When monoclinic ordered In$_{0.125}$Ga$_{0.875}$N [Cm] is calculated with r2SCAN, the maximum phonon wavenumber is 725 cm⁻¹, the ω$_{LO}$,max at Γ is 725 cm⁻¹, the arithmetic mean of the phonon frequencies is 407 cm⁻¹, the Debye characteristic temperature from the first moment of the phonon spectrum is 781 K, the max. phononic bandgap width is 184 cm⁻¹ and the zero-point energy (ZPE) is 75.7 meV per atom. When hexagonal Sr$_{2}$CuZn$_{2}$P$_{3}$ [P6$_{3}$/mmc] is calculated with r2SCAN, the u$_{rms}$ of Sr along c at 298 K is 0.086 Å, the square root of the mean-square displacement (MSD) of Sr along an axis normal to c at 298 K is 0.086 Å, the u$_{rms}$ of Cu along c at 298 K is 0.092 Å, the square root of the mean-square displacement (MSD) of Cu along an axis normal to c at 298 K is 0.088 Å, the u$_{rms}$ of Zn along c at 298 K is 0.098 Å and the square root of the mean-square displacement (MSD) of Zn along an axis normal to c at 298 K is 0.096 Å.